DFT results

When formation of the F⁺ fragment ion from gaseous OsOF₂⁺ by neutral loss of OsOF is calculated with ωB97M-V//ωB97X-D3(BJ) (remark: not checked against measurements), the dissociation energy at 0 K is 12.20 eV. We ran ωB97M-V//ωB97X-D3(BJ) on the gas-phase dissociation SnMe3(OSiH3)⁺ → SnMe2(OSiH3) + CH3⁺ (remark: not checked against measurements) and found that its dissociation energy at 0 K is 3.74 eV. We ran ωB97M-V//ωB97X-D3(BJ) on the gas-phase dissociation ZrCl(OEt)⁺ → Zr(OEt) + Cl⁺ (remark: not checked against measurements) and found that its dissociation energy at 0 K is 11.75 eV. When the gas-phase fragmentation [HfCl₄(AsH₃)]⁺ → [HfCl₄]⁺ + AsH₃ is calculated with ωB97M-V//ωB97X-D3(BJ) (remark: not checked against measurements), the dissociation energy at 0 K is 2.14 eV. We ran ωB97M-V//ωB97X-D3(BJ) on the gas-phase dissociation Se(NEtMe)(OH)⁻ → Se(NEtMe)⁻ + OH (remark: not checked against measurements) and found that its dissociation energy at 0 K is 1.36 eV. When the gas-phase dissociation SCl3⁻ → SCl2 + Cl⁻ is calculated with ωB97M-V//ωB97X-D3(BJ) (remark: not checked against measurements), the dissociation energy at 0 K is 1.00 eV. We ran ωB97M-V//ωB97X-D3(BJ) on the gas-phase fragmentation [GeF₃(OH)]⁺ → [GeF₃]⁺ + OH (remark: not checked against measurements) and found that its dissociation energy at 0 K is 1.90 eV. We ran ωB97M-V//ωB97X-D3(BJ) on the gas-phase dissociation MoCl(PMe3)2⁻ → Mo(PMe3)2 + Cl⁻ (remark: not checked against measurements) and found that its dissociation energy at 0 K is 1.70 eV. When the gas-phase dissociation Zr(MeCp)⁺ → Zr + MeCp⁺ is calculated with ωB97M-V//ωB97X-D3(BJ) (remark: not checked against measurements; an atom's spin-orbit lowering may be too small; a ground state's spin is unsure), the dissociation energy at 0 K is 6.65 eV. We ran ωB97M-V//ωB97X-D3(BJ) on the gas-phase dissociation ZrEtCl3⁻ → ZrEtCl2⁻ (rearranged) + Cl (remark: not checked against measurements; a ground state's spin is unsure) and found that its dissociation energy at 0 K is 5.31 eV. We ran ωB97M-V//ωB97X-D3(BJ) on the gas-phase dissociation AlMe(NHMe)⁺ → AlMe⁺ + NHMe (remark: not checked against measurements) and found that its dissociation energy at 0 K is 4.08 eV. We ran ωB97M-V//ωB97X-D3(BJ) on the gas-phase dissociation Al(C5Me5)Me⁺ → AlMe⁺ + C5Me5 (remark: not checked against measurements) and found that its dissociation energy at 0 K is 5.02 eV. We ran ωB97M-V//ωB97X-D3(BJ) on the gas-phase dissociation Zn(Me-amd)2⁻ (rearranged) → Zn(Me-amd)⁻ (rearranged) + Me-amd (Me-amd: N,N'-dimethylacetamidinato) (remark: not checked against measurements; the ion is at best metastable) and found that its dissociation energy at 0 K is 1.91 eV. We ran ωB97M-V//ωB97X-D3(BJ) on the gas-phase dissociation IrH(PF3)2⁻ → Ir(PF3)2 + H⁻ (remark: not checked against measurements) and found that its dissociation energy at 0 K is 4.60 eV. When the gas-phase dissociation Pd(allyl)F⁺ → Pd(allyl) + F⁺ is calculated with ωB97M-V//ωB97X-D3(BJ) (remark: not checked against measurements), the dissociation energy at 0 K is 12.94 eV. We ran ωB97M-V//ωB97X-D3(BJ) on the gas-phase dissociation GaCl2(NMe3)⁻ → GaCl(NMe3) + Cl⁻ (remark: not checked against measurements) and found that its dissociation energy at 0 K is 1.34 eV. We ran ωB97M-V//ωB97X-D3(BJ) on the gas-phase dissociation SiEt(OMe)⁺ → SiEt⁺ + OCH3 (remark: not checked against measurements) and found that its dissociation energy at 0 K is 3.53 eV. When the gas-phase dissociation As(OMe)2⁻ → As(OMe) + OCH3⁻ is calculated with ωB97M-V//ωB97X-D3(BJ) (remark: not checked against measurements), the dissociation energy at 0 K is 2.49 eV. We ran ωB97M-V//ωB97X-D3(BJ) on the gas-phase dissociation Si(CH2SiMe3)F3⁺ → Si(CH2SiMe3)F2⁺ (rearranged) + F (remark: not checked against measurements) and found that its dissociation energy at 0 K is 2.81 eV. We ran ωB97M-V//ωB97X-D3(BJ) on the gas-phase dissociation Si(NCO)4⁻ → Si(NCO)3 + NCO⁻ (remark: not checked against measurements) and found that its dissociation energy at 0 K is 2.39 eV. When the gas-phase dissociation AlMe3(CO)⁻ → AlMe3⁻ + CO is calculated with ωB97M-V//ωB97X-D3(BJ) (remark: not checked against measurements), the dissociation energy at 0 K is 0.96 eV. We ran ωB97M-V//ωB97X-D3(BJ) on the breakup of the free negative ion TiF₂(NH₃)⁻ into TiF(NH₃)⁻ and F fragments (remark: not checked against measurements; spin-contaminated) and found that its dissociation energy at 0 K is 6.44 eV. When the gas-phase dissociation ZnH(NH2)⁺ → ZnH + NH2⁺ is calculated with ωB97M-V//ωB97X-D3(BJ) (remark: not checked against measurements), the dissociation energy at 0 K is 5.78 eV. When the gas-phase dissociation BCl(OtBu)⁺ → BCl⁺ + OtBu is calculated with ωB97M-V//ωB97X-D3(BJ) (remark: not checked against measurements), the dissociation energy at 0 K is 8.11 eV. We ran ωB97M-V//ωB97X-D3(BJ) on anion dissociation (NiOCl⁻ → NiCl + O⁻, gas phase) (remark: not checked against measurements; unsure, as CCSD(T) disagrees; an electronic state is unsure) and found that its dissociation energy at 0 K is 5.09 eV. When the gas-phase dissociation AsH(NHMe)2⁺ → As(NHMe)2 + H⁺ is calculated with ωB97M-V//ωB97X-D3(BJ) (remark: not checked against measurements), the dissociation energy at 0 K is 8.48 eV. We ran ωB97M-V//ωB97X-D3(BJ) on the breakup of the free Ru(PF₃)₄⁻ ion into separated Ru(PF₃)₃ and PF₃⁻ fragments (remark: not checked against measurements; a ground state's spin is unsure) and found that its dissociation energy at 0 K is 5.06 eV. We ran ωB97M-V//ωB97X-D3(BJ) on the breakup of the free negative ion GeF₃Cl⁻ into GeF₂Cl⁻ and F fragments (remark: not checked against measurements) and found that its dissociation energy at 0 K is 3.05 eV. When the gas-phase dissociation NHCl⁻ → NCl⁻ + H is calculated with ωB97M-V//ωB97X-D3(BJ) (remark: not checked against measurements), the dissociation energy at 0 K is 3.86 eV. When the gas-phase dissociation GeCl3(StBu)⁺ → GeCl3 + StBu⁺ (rearranged) is calculated with ωB97M-V//ωB97X-D3(BJ) (remark: not checked against measurements), the dissociation energy at 0 K is 0.27 eV. When the gas-phase dissociation SnPhCl3⁻ → SnPhCl2 + Cl⁻ is calculated with ωB97M-V//ωB97X-D3(BJ) (remark: not checked against measurements), the dissociation energy at 0 K is 2.05 eV. When the gas-phase dissociation PhEt⁺ → CH2Ph⁺ + CH3 (parent molecule: ethylbenzene) is calculated with ωB97M-V//ωB97X-D3(BJ) (remark: not checked against measurements), the dissociation energy at 0 K is 1.92 eV.